| Formula | Symmetry | Case | Method | Result |
|---|---|---|---|---|
| monoclinic ScBe₄C₂N | No. 11 | - | HSE06 | calculated smallest direct gap 1.32 eV |
| rhombohedral LuGaO | No. 166 | - | r2SCAN | V/N 16.9 Å³/atom |
| orthorhombic Cs₄TlAgMn₂Cl₁₂ | No. 65 | - | HSE06 | calculated E_gap 0.00 eV |
| monoclinic MnV₂S₄ | No. 12 | - | r²SCAN+rVV10 | magnetization M 0.14 μ_B/atom |
| Li3Nd3Sb4 | R3m | no spin | r²SCAN+rVV10 | volumetric mass density 5.66 g/cm3; D(EF) 0.043 per eV per atom |
| triclinic Cs₁₀CrAs₁₄O₄I₂ | No. 1 | - | r²SCAN+rVV10 | V/N 35.9 Å³/atom |
| (111)-oriented tetragonal CoGa₂ surface | No. 123 | - | r2SCAN | WF 4.62 eV |
| orthorhombic AcThPaO₆ | No. 44 | - | r2SCAN | incompressibility 188 GPa |